anhydrous phase B (Mg$_{14}$Si$_5$O$_{24}$), (001)-plane biaxial strain: +2%, cell clamped out of plane | hybrid DFT (HSE06) | average nearest-neighbour interatomic distance: 1.831 angstrom | distance from magnesium to the closest atom in its first coordination shell: 2.013 angstrom | distance from magnesium to the furthest atom in its first coordination sphere: 2.304 angstrom
Sr$_3$W$_2$N$_6$ (I4/mmm), at the lattice parameters of Ca$_3$W$_2$N$_6$ | DFT (r2SCAN) | average nearest-neighbour interatomic distance: 2.052 angstrom | mean distance between the Sr site and its first-shell neighbors: 2.534 angstrom
tetragonal BaWO$_4$, (001)-plane biaxial strain: -2.25%, cell clamped out of plane | DFT (r2SCAN) | average nearest-neighbour interatomic distance: 1.943 angstrom | distance from tungsten to the closest atom in its first coordination shell: 1.789 angstrom | distance from tungsten to the furthest atom in its first coordination sphere: 1.789 angstrom
MoTe$_2$ (P6$_3$mc), at the lattice parameters of TiTe$_2$ | r2SCAN+rVV10 | average nearest-neighbour interatomic distance: 2.773 angstrom | average nearest-neighbor distance at the 6-coordinate Mo site: 2.773 angstrom
NbSe$_3$ (P-1), at the lattice parameters of NbS$_3$ | r2SCAN+D3(BJ) | average nearest-neighbour interatomic distance: 2.523 angstrom | mean distance between the Se site and its first-shell neighbors: 2.586 angstrom
CoRh$_3$Bi$_4$P$_4$ (P1), (100)-plane biaxial strain: -3%, cell clamped out of plane | DFT (r2SCAN) | average nearest-neighbour interatomic distance: 2.377 angstrom | distance from phosphorus to the closest atom in its first coordination shell: 2.209 angstrom | distance from phosphorus to the furthest atom in its first coordination sphere: 2.329 angstrom
moissanite-6H (SiC), +5.4% [11-20]/[1-100] shear strain | hybrid DFT (HSE06) | average nearest-neighbour interatomic distance: 1.864 angstrom | distance from silicon to the closest atom in its first coordination shell: 1.863 angstrom | distance from silicon to the furthest atom in its first coordination sphere: 1.902 angstrom
ordered Sr$_{0.5}$Ca$_{0.5}$Ni$_2$F$_6$ (C2/m), (001)-plane biaxial strain: +2%, cell clamped out of plane | hybrid DFT (HSE06) | average nearest-neighbour interatomic distance: 2.063 angstrom | distance from fluorine to the closest atom in its first coordination shell: 2.008 angstrom | distance from fluorine to the furthest atom in its first coordination sphere: 2.068 angstrom
RbTe (Pbam), uniaxial ε_[100] = +2.4%, ε$_⊥$ = 0 | DFT (PBEsol) | average nearest-neighbour interatomic distance: 3.209 angstrom | distance from rubidium to the closest atom in its first coordination shell: 3.579 angstrom | distance from rubidium to the furthest atom in its first coordination sphere: 3.972 angstrom
C$_4$H$_6$Cl$_{10}$Ge$_4$ (P-1), uniaxial ε_[010] = +1%, ε$_⊥$ = 0 | HSE06+D3 | average nearest-neighbour interatomic distance: 1.669 angstrom | distance from carbon to the closest atom in its first coordination shell: 1.093 angstrom | distance from carbon to the furthest atom in its first coordination sphere: 1.097 angstrom
LaPt$_4$Si (Cmmm), at the lattice parameters of LaNi$_4$Si | DFT (PBEsol) | average nearest-neighbour interatomic distance: 2.453 angstrom | mean distance between the Pt site and its first-shell neighbors: 2.585 angstrom
trirutile Ta$_2$VO$_6$, (001)-plane biaxial strain: +3%, cell clamped out of plane | DFT (r2SCAN) (remark: not the ground state) | average nearest-neighbour interatomic distance: 2.014 angstrom | distance from tantalum to the closest atom in its first coordination shell: 1.988 angstrom | distance from tantalum to the furthest atom in its first coordination sphere: 2.050 angstrom
V2OH2F2 (C2/c), +2.4% shear strain between [010] and [001] | hybrid DFT (HSE06) | average nearest-neighbour interatomic distance: 1.847 angstrom | distance from oxygen to the closest atom in its first coordination shell: 1.757 angstrom | distance from oxygen to the furthest atom in its first coordination sphere: 1.758 angstrom
Zn$_3$Lu$_4$Ga (P4/mmm), at the lattice parameters of Mg$_3$Lu$_4$Ga | DFT (r2SCAN) | average nearest-neighbour interatomic distance: 3.159 angstrom | mean distance between the Zn site and its first-shell neighbors: 3.322 angstrom
C15 TiCr$_2$, uniaxial ε_[111] = +2.4%, ε$_⊥$ = 0 | DFT (r2SCAN) | average nearest-neighbour interatomic distance: 2.553 angstrom | distance from chromium to the closest atom in its first coordination shell: 2.407 angstrom | distance from chromium to the furthest atom in its first coordination sphere: 2.446 angstrom
LuCu$_2$Si (Cmcm), (100)-plane biaxial strain: +2%, cell clamped out of plane | DFT (r2SCAN) | average nearest-neighbour interatomic distance: 2.556 angstrom | distance from lutetium to the closest atom in its first coordination shell: 2.858 angstrom | distance from lutetium to the furthest atom in its first coordination sphere: 3.161 angstrom
BaCrS$_2$ (P4/nmm), spiral order, spins rotating in 90° steps | DFT (PBEsol) | average nearest-neighbour interatomic distance: 2.539 angstrom
Hf4CN3 (C2/c), +1.5% shear strain between [010] and [100] | DFT (r2SCAN) | average nearest-neighbour interatomic distance: 2.251 angstrom | distance from nitrogen to the closest atom in its first coordination shell: 2.253 angstrom | distance from nitrogen to the furthest atom in its first coordination sphere: 2.310 angstrom
C15H26O3S (P1), at 1 GPa | rVV10 | average nearest-neighbour interatomic distance: 1.125 angstrom | distance from oxygen to the closest atom in its first coordination shell: 0.987 angstrom | distance from oxygen to the furthest atom in its first coordination sphere: 1.552 angstrom
ScSeCl$_7$ (P1), at the lattice parameters of AlSeCl$_7$ | r2SCAN+D3(BJ) | average nearest-neighbour interatomic distance: 2.255 angstrom | average nearest-neighbor distance at the 4-coordinate Sc site: 2.339 angstrom
Ca$_2$CuF$_8$ (C2/m), (010)-plane biaxial strain: +3%, cell clamped out of plane | DFT (r2SCAN) | average nearest-neighbour interatomic distance: 1.993 angstrom | distance from calcium to the furthest atom in its first coordination sphere: 2.544 angstrom
MnS$_6$F$_2$ (C2/m), (010)-plane biaxial strain: -3.6%, cell clamped out of plane | r2SCAN+rVV10 | average nearest-neighbour interatomic distance: 2.072 angstrom | distance from manganese to the closest atom in its first coordination shell: 2.122 angstrom | distance from manganese to the furthest atom in its first coordination sphere: 2.122 angstrom
Ag$_4$Sn$_3$Se$_8$ (R-3m), (11-20)-plane biaxial strain: -2.4%, cell clamped out of plane | DFT (r2SCAN) | average nearest-neighbour interatomic distance: 2.625 angstrom | distance from tin to the closest atom in its first coordination shell: 2.699 angstrom | distance from tin to the furthest atom in its first coordination sphere: 2.730 angstrom
Sr$_3$Cr$_2$O$_8$ (R-3m), uniaxial ε_[0001] = +1.5%, ε$_⊥$ = 0 | DFT (r2SCAN) | average nearest-neighbour interatomic distance: 1.894 angstrom | distance from oxygen to the closest atom in its first coordination shell: 1.698 angstrom | distance from oxygen to the furthest atom in its first coordination sphere: 1.714 angstrom